{"compound": "Li2TcF6", "space_group": "P-31m", "method": "r²SCAN", "density [g cm⁻³]": 4.00, "signed distance to the hull of all other phases (positive above) [meV/atom]": -75, "cohesive energy [eV per atom]": 4.47}
{"compound": "LiMgAs", "space_group": "F-43m", "method": "GGA-PBEsol", "density [g cm⁻³]": 3.03}
{"compound": "K2NaVOF5", "space_group": "I4mm", "method": "r²SCAN", "density [g cm⁻³]": 3.11, "signed distance to the hull of all other phases (positive above) [meV/atom]": -35, "cohesive energy [eV per atom]": 4.58}
{"compound": "ZrNS", "space_group": "P-3m1", "method": "r²SCAN", "density [g cm⁻³]": 4.78, "signed distance to the hull of all other phases (positive above) [meV/atom]": 209, "cohesive energy [eV per atom]": 5.97, "N(EF) [per eV per atom]": 0.03}
{"compound": "MnFe4Se4", "space_group": "P-43m", "method": "r²SCAN", "density [g cm⁻³]": 5.31, "signed distance to the hull of all other phases (positive above) [meV/atom]": 174, "cohesive energy [eV per atom]": 3.86}
{"compound": "hexagonal La2O3", "space_group": "P-3m1", "observed": "density = 6.51 g/cm³ (theoretical full density), cohesive energy = 7.052 eV per atom (heats of formation)", "method": "r²SCAN", "density [g cm⁻³]": 6.59, "cohesive energy [eV per atom]": 6.96}
{"compound": "RbLiF2", "space_group": "Cmce", "method": "GGA-PBE", "density [g cm⁻³]": 3.24, "signed distance to the hull of all other phases (positive above) [meV/atom]": 2, "cohesive energy [eV per atom]": 3.97}
{"compound": "U4Ru7Si6", "space_group": "Im-3m", "method": "GGA-PBE", "density [g cm⁻³]": 11.09, "signed distance to the hull of all other phases (positive above) [meV/atom]": -19, "cohesive energy [eV per atom]": 6.51, "N(EF) [per eV per atom]": 1.11}
{"compound": "MgPdSi", "space_group": "P4/nmm", "method": "r²SCAN", "density [g cm⁻³]": 5.15, "signed distance to the hull of all other phases (positive above) [meV/atom]": 118, "cohesive energy [eV per atom]": 3.94, "N(EF) [per eV per atom]": 0.43}
{"compound": "Li2Ni6B", "space_group": "P4/mmm", "method": "r²SCAN", "density [g cm⁻³]": 6.57, "signed distance to the hull of all other phases (positive above) [meV/atom]": 84, "cohesive energy [eV per atom]": 4.17, "N(EF) [per eV per atom]": 0.75}
{"compound": "CsBa2Br4Cl", "space_group": "I4/mcm", "method": "r²SCAN+rVV10", "density [g cm⁻³]": 4.47, "signed distance to the hull of all other phases (positive above) [meV/atom]": 44, "cohesive energy [eV per atom]": 4.05}
{"compound": "Na2TiO3", "space_group": "C2/c", "observed": "Na2TiO3 (phase not stated): density = 3.19 g/cm³", "method": "r²SCAN", "density [g cm⁻³]": 2.96, "signed distance to the hull of all other phases (positive above) [meV/atom]": -19, "cohesive energy [eV per atom]": 5.22}
{"compound": "CeIr2GaSi", "space_group": "P4/nmm", "method": "GGA-PBE", "density [g cm⁻³]": 11.61, "cohesive energy [eV per atom]": 6.17, "N(EF) [per eV per atom]": 1.26}
{"compound": "Li3RhSi", "space_group": "Cmcm", "method": "r²SCAN+rVV10", "density [g cm⁻³]": 3.51, "signed distance to the hull of all other phases (positive above) [meV/atom]": 27, "cohesive energy [eV per atom]": 3.54, "N(EF) [per eV per atom]": 0.28}
{"compound": "K2LiVO4", "space_group": "C2221", "method": "r²SCAN", "density [g cm⁻³]": 2.68, "signed distance to the hull of all other phases (positive above) [meV/atom]": 31, "cohesive energy [eV per atom]": 4.83}
{"compound": "Ag3F13", "space_group": "P1", "method": "GGA-PBE", "density [g cm⁻³]": 3.33, "signed distance to the hull of all other phases (positive above) [meV/atom]": 45, "cohesive energy [eV per atom]": 2.14}
{"compound": "KN2", "space_group": "I4/mmm", "method": "r²SCAN", "density [g cm⁻³]": 2.01, "cohesive energy [eV per atom]": 3.68, "N(EF) [per eV per atom]": 0.557}
{"compound": "Ba2YAlSe5", "space_group": "P21/m", "method": "r²SCAN+rVV10", "density [g cm⁻³]": 4.93, "signed distance to the hull of all other phases (positive above) [meV/atom]": 84, "cohesive energy [eV per atom]": 4.85}
{"compound": "Mg3SbAs", "space_group": "C2/m", "method": "r²SCAN+rVV10", "density [g cm⁻³]": 3.35, "signed distance to the hull of all other phases (positive above) [meV/atom]": 60, "cohesive energy [eV per atom]": 2.84}
{"compound": "rock-salt TiC", "observed": "density = 4.938 g/cm³ (NaCl type, theoretical (from lattice)), cohesive energy = 7.3 eV per atom (rock salt)", "method": "r²SCAN", "density [g cm⁻³]": 4.91, "signed distance to the hull of all other phases (positive above) [meV/atom]": -48, "cohesive energy [eV per atom]": 7.13, "N(EF) [per eV per atom]": 0.12}
{"compound": "NaBF4", "space_group": "I41/amd", "observed": "NaBF4 (ferruccite, Cmcm): density = 2.507 g/cm³ (from unit cell, X-ray)", "method": "GGA-PBE", "density [g cm⁻³]": 2.44, "signed distance to the hull of all other phases (positive above) [meV/atom]": 12, "cohesive energy [eV per atom]": 4.93}
{"compound": "Cd2(CN2)F2", "space_group": "P2/m", "method": "r²SCAN", "density [g cm⁻³]": 5.12, "signed distance to the hull of all other phases (positive above) [meV/atom]": 43, "cohesive energy [eV per atom]": 4.05}
{"compound": "CsCr5Te2Se6", "space_group": "C2/m", "method": "r²SCAN", "density [g cm⁻³]": 5.51, "signed distance to the hull of all other phases (positive above) [meV/atom]": 4, "cohesive energy [eV per atom]": 3.57}
{"compound": "PbCuSeF", "space_group": "P4/nmm", "method": "r²SCAN", "density [g cm⁻³]": 8.31, "signed distance to the hull of all other phases (positive above) [meV/atom]": 23, "cohesive energy [eV per atom]": 3.69}